Computed values

Compound, Symmetry, Method, Result
Pd3Te2Se2, C2/m, DFT-r2SCAN, "electrons per atom (filled shells, Pd 4d) 9.1; band centre from the Fermi level (filled shells, Pd 4d) -3.34 eV; electrons per atom (filled shells, Te 5s) 1.8; band centre from the Fermi level (filled shells, Te 5s) -11.82 eV; electrons per atom (filled shells, Te 5p) 4.0; band centre from the Fermi level (filled shells, Te 5p) -3.59 eV"
TlIr2F11, Ibam, DFT-r2SCAN, "electrons per atom (filled shells, F 2p) 5.5; band centre from the valence band top (filled shells, F 2p) -4.45 eV"
Cs2SrMnBr6, P-3m1, r²SCAN+U+rVV10, "electrons per atom (filled shells, Cs 5p) 6.0; band centre from the valence band top (filled shells, Cs 5p) -7.20 eV; electrons per atom (filled shells, Mn 3d) 5.2; band centre from the valence band top (filled shells, Mn 3d) -3.17 eV; electrons per atom (filled shells, Br 4p) 5.7; band centre from the valence band top (filled shells, Br 4p) -1.66 eV"
Sc3WO7, C2221, r²SCAN+U, "electrons per atom (filled shells, Sc 3d) 1.1; band centre from the valence band top (filled shells, Sc 3d) -3.98 eV; electrons per atom (filled shells, W 5d) 3.2; band centre from the valence band top (filled shells, W 5d) -5.18 eV; electrons per atom (filled shells, O 2p) 5.0; band centre from the valence band top (filled shells, O 2p) -3.82 eV"
C14H14BrFO, P1, r²SCAN+rVV10, "electrons per atom (filled shells, C 2p) 2.8; band centre from the valence band top (filled shells, C 2p) -5.00 eV; electrons per atom (filled shells, H 1s) 0.7; band centre from the valence band top (filled shells, H 1s) -5.46 eV; electrons per atom (filled shells, O 2p) 4.6; band centre from the valence band top (filled shells, O 2p) -3.70 eV"
Ba4RhTi3O12, P3m1, DFT-r2SCAN, "electrons per atom (filled shells, Ba 5p) 5.9; band centre from the Fermi level (filled shells, Ba 5p) -11.27 eV; electrons per atom (filled shells, Rh 4d) 7.0; band centre from the Fermi level (filled shells, Rh 4d) -3.47 eV; electrons per atom (filled shells, Ti 3d) 2.0; band centre from the Fermi level (filled shells, Ti 3d) -3.89 eV"
Ho6Mn23, Fm-3m, DFT-r2SCAN, "electrons per atom (filled shells, Ho 5d) 2.3; band centre from the Fermi level (filled shells, Ho 5d) -2.00 eV; electrons per atom (filled shells, Mn 3d) 5.6; band centre from the Fermi level (filled shells, Mn 3d) -3.06 eV"
Rb3NpF8, I4/mmm, r²SCAN+U, "electrons per atom (filled shells, Rb 4p) 6.0; band centre from the valence band top (filled shells, Rb 4p) -7.60 eV; electrons per atom (filled shells, Np 6d) 1.2; band centre from the valence band top (filled shells, Np 6d) -3.47 eV; electrons per atom (filled shells, Np 5f) 3.3; band centre from the valence band top (filled shells, Np 5f) -1.35 eV"
CaBiNiO(PO4)2, Pnma, r²SCAN+U, "electrons per atom (filled shells, Bi 6s) 1.5; band centre from the Fermi level (filled shells, Bi 6s) -8.55 eV; electrons per atom (filled shells, Bi 6p) 1.2; band centre from the Fermi level (filled shells, Bi 6p) -5.16 eV; electrons per atom (filled shells, Ni 3d) 8.2; band centre from the Fermi level (filled shells, Ni 3d) -2.97 eV"
NbPd2Pt2, C2/m, DFT-r2SCAN, "electrons per atom (filled shells, Nb 4d) 4.0; band centre from the Fermi level (filled shells, Nb 4d) -3.04 eV; electrons per atom (filled shells, Pd 4d) 9.2; band centre from the Fermi level (filled shells, Pd 4d) -3.06 eV; electrons per atom (filled shells, Pt 5d) 8.9; band centre from the Fermi level (filled shells, Pt 5d) -3.41 eV"
KCuUTe3, Cmcm, r²SCAN+rVV10, "electrons per atom (filled shells, K 3p) 6.0; band centre from the valence band top (filled shells, K 3p) -14.07 eV; electrons per atom (filled shells, Cu 3d) 9.8; band centre from the valence band top (filled shells, Cu 3d) -2.18 eV; electrons per atom (filled shells, U 6d) 2.5; electrons per atom (filled shells, U 5f) 3.0"
TlPbInCl6, P312, r²SCAN+rVV10, "electrons per atom (filled shells, In 5s) 0.8; band centre from the valence band top (filled shells, In 5s) -6.54 eV; electrons per atom (filled shells, In 5p) 1.4; electrons per atom (filled shells, Cl 3p) 5.4; band centre from the valence band top (filled shells, Cl 3p) -1.89 eV"
TlFeC3O4N, P213, DFT-r2SCAN, "electrons per atom (filled shells, C 2p) 2.2; band centre from the valence band top (filled shells, C 2p) -5.84 eV; electrons per atom (filled shells, O 2p) 4.3; band centre from the valence band top (filled shells, O 2p) -6.24 eV; electrons per atom (filled shells, N 2p) 3.0; band centre from the valence band top (filled shells, N 2p) -6.21 eV"
Tl2Y2PaSe6, C2/m, r²SCAN+rVV10, "electrons per atom (filled shells, Tl 6s) 1.9; band centre from the valence band top (filled shells, Tl 6s) -5.40 eV; electrons per atom (filled shells, Tl 6p) 0.9; electrons per atom (filled shells, Y 4d) 1.7; electrons per atom (filled shells, Pa 6d) 2.4; electrons per atom (filled shells, Pa 5f) 1.8"
Rb2OsO2Cl4, I4/mmm, r²SCAN+rVV10, "electrons per atom (filled shells, Rb 4p) 6.0; band centre from the valence band top (filled shells, Rb 4p) -9.31 eV; electrons per atom (filled shells, Os 5d) 5.4; band centre from the valence band top (filled shells, Os 5d) -4.30 eV; electrons per atom (filled shells, O 2p) 4.6; band centre from the valence band top (filled shells, O 2p) -3.24 eV"
Au2InGa2, P21/m, DFT-r2SCAN, "electrons per atom (filled shells, Au 5d) 9.6; band centre from the Fermi level (filled shells, Au 5d) -5.23 eV; electrons per atom (filled shells, In 5s) 1.2; band centre from the Fermi level (filled shells, In 5s) -5.67 eV; electrons per atom (filled shells, In 5p) 2.0; band centre from the Fermi level (filled shells, In 5p) -3.96 eV"
CaY2MoO6, P1, r²SCAN+U, "electrons per atom (filled shells, Y 4d) 1.2; band centre from the valence band top (filled shells, Y 4d) -3.73 eV; electrons per atom (filled shells, Mo 4d) 3.7; band centre from the valence band top (filled shells, Mo 4d) -3.54 eV; electrons per atom (filled shells, O 2p) 5.0; band centre from the valence band top (filled shells, O 2p) -3.18 eV"
RbOH·H2O, Cmc21, DFT-r2SCAN, "electrons per atom (filled shells, Rb 4p) 6.0; band centre from the valence band top (filled shells, Rb 4p) -8.80 eV; electrons per atom (filled shells, O 2p) 5.1; band centre from the valence band top (filled shells, O 2p) -2.05 eV; electrons per atom (filled shells, H 1s) 0.4; band centre from the valence band top (filled shells, H 1s) -5.61 eV"
Sr8InAl2, Immm, DFT-r2SCAN, "electrons per atom (filled shells, In 5s) 1.6; band centre from the Fermi level (filled shells, In 5s) -4.99 eV; electrons per atom (filled shells, In 5p) 3.8; band centre from the Fermi level (filled shells, In 5p) -0.93 eV; electrons per atom (filled shells, Al 3p) 3.7; band centre from the Fermi level (filled shells, Al 3p) -0.95 eV"
Bi3OTe3, P63/m, r²SCAN+rVV10, "electrons per atom (filled shells, Bi 6s) 1.9; band centre from the Fermi level (filled shells, Bi 6s) -11.34 eV; electrons per atom (filled shells, Bi 6p) 2.2; band centre from the Fermi level (filled shells, Bi 6p) -4.11 eV; electrons per atom (filled shells, O 2p) 4.8; band centre from the Fermi level (filled shells, O 2p) -4.91 eV"
Na2Yb(CO3)2F, C2/c, DFT-r2SCAN, "electrons per atom (filled shells, O 2p) 4.8; band centre from the valence band top (filled shells, O 2p) -3.12 eV; electrons per atom (filled shells, F 2p) 5.6; band centre from the valence band top (filled shells, F 2p) -3.73 eV"
K2PbZr3O8, R3m, DFT-r2SCAN, "electrons per atom (filled shells, K 3p) 6.0; band centre from the valence band top (filled shells, K 3p) -11.92 eV; electrons per atom (filled shells, Pb 6s) 1.7; band centre from the valence band top (filled shells, Pb 6s) -5.56 eV; electrons per atom (filled shells, Pb 6p) 1.1; band centre from the valence band top (filled shells, Pb 6p) -2.26 eV"
Cd2Nb2O7, Ima2, DFT-r2SCAN, "electrons per atom (filled shells, Cd 4d) 10; band centre from the valence band top (filled shells, Cd 4d) -6.06 eV; electrons per atom (filled shells, Nb 4d) 2.5; band centre from the valence band top (filled shells, Nb 4d) -3.73 eV; electrons per atom (filled shells, O 2p) 5.0; band centre from the valence band top (filled shells, O 2p) -2.07 eV"
Ba2CuCr2F14, C2/c, r²SCAN+U, "electrons per atom (filled shells, Ba 5p) 6.0; band centre from the valence band top (filled shells, Ba 5p) -9.65 eV; electrons per atom (filled shells, Cu 3d) 9.1; band centre from the valence band top (filled shells, Cu 3d) -2.33 eV; electrons per atom (filled shells, Cr 3d) 3.7; band centre from the valence band top (filled shells, Cr 3d) -3.31 eV"